Computed values

Task: estimate the HSE06+D3(BJ) result for ordered BiSbSe1.5Te1.5 [R3m] (R3m order with 0% unlike pairs) (remark: doubtful: it includes the strain energy of another functional's geometry).
Answer: ΔE relative to the R-3m ordered structure (0% unlike pairs) 3.756 meV per atom

Q: What does r2SCAN meta-GGA give for CsCdCoH6 [P312] (at 9 GPa)?
A: The volume is 11 Å3/atom.

Task: estimate the N12 result for BaCoBi2 [Cmcm] (no spin).
Answer: DOS near E_F (about ±0.4 eV) 0.822 states/eV per atom

Q: What does DFT (PBEsol) give for AsKNa2O4 [I-42m]?
A: The volume is 15 Å3/atom.

Task: estimate the HSE06 hybrid DFT result for Bi2NiRuTi2 [I-42d].
Answer: electron effective mass 0.74 mₑ

Q: What does evGW0@PBEsol give for Br3IMgRb2 [Immm] (at 4.5 GPa)?
A: The calculated E_g (direct) is 6.570 eV.

Task: estimate the r2SCAN meta-GGA result for Co6CuAg [Pmm2] (at 2.5 GPa).
Answer: distance from cobalt to the furthest atom in its first coordination sphere 2.778 Å and volumetric change -1.349 %

Task: estimate the BLYP result for CoNbTa2Zr2 [C2/m] (remark: doubtful: the average over energy may be far from the value at the Fermi level itself, and can even change the other way).
Answer: DOS near E_F (about ±0.2 eV) 0.839 states/eV per atom

Q: What does HSE06+D3 give for Bi2Ga2Te3S3 [Pm] (on the lattice of Bi2In2Te3S3)?
A: The mean NN distance is 2.679 Å and the first-shell ⟨d⟩ at the Ga site is 2.670 Å.

Task: estimate the vdW-DF2 result for Al3In4P6Sb [R3m].
Answer: volume 27 Å3/atom

Task: estimate the MACE-MPA-0 (machine-learned potential) result for InMn2Rh3 [P4/mmm] (+1.6% uniaxial strain along [001]).
Answer: volume 15 Å3/atom

Task: estimate the DD-RSH-CAM result for Sr2HfPtO6 [Fm-3m].
Answer: calculated band-gap energy 4.8 eV

Task: estimate the r2SCAN meta-GGA result for In3PAs2 [Imm2] (+1.6% biaxial strain in the (001) plane).
Answer: volume 28 Å3/atom

Q: What does r2SCAN meta-GGA give for CoSiTa [F-43m]?
A: The volume is 15 Å3/atom.

Task: estimate the MEAM (force field) result for bcc elemental chromium (+0.5% biaxial strain in the (001) plane).
Answer: E_strain 0.710 meV per atom and mean biaxial stress (tension positive) 1.894 GPa

Task: estimate the HSE06 hybrid DFT result for Ti2ZnN [P63/mmc].
Answer: elastic stiffness c33 285.9 GPa, elastic stiffness c44 94.27 GPa, Poisson's ratio (Hill) 0.210, longitudinal acoustic velocity (polycrystalline average) 7.370 km s⁻¹, polycrystalline transverse sound velocity 4.467 km s⁻¹ and Debye temperature from elastic wave velocities 625.2 K